HSE06-D3(BJ)//r2SCAN+rVV10 run on amorphous SiO2 with 4.1 OH per 100 Å² of surface, tricarbonyl(1,3-cyclohexadiene)ruthenium adsorbed on a full inhibitor layer of (dimethylamino)trimethylsilane (bound by SiMe3(NMe2) + H* → SiC3H9* + C2H7N; 2.8 per nm²), supercell area of 1.45 nm² (remark: not checked against measurements; one patch of a glass that a learned potential made; the slab has a lower form) finished: molecular adsorption energy (negative if bound) = -0.57 eV